When the Se_{Si}-N_{Si} associate in diamond cubic silicon (No. 227) (charge +1, atom: Se with 3 Si at 2.42 Å, part of the defect) is calculated with HSE06 ΔSCF on r2SCAN geometries (remark: such values missed their lab check, which had only other elements; one k-point can split like atoms by about 0.3 eV; less sure, as charge may have moved towards the hole), the core-level Se 3d binding-energy shift (relative to Se on Si's site at charge 0) is 0.44 eV.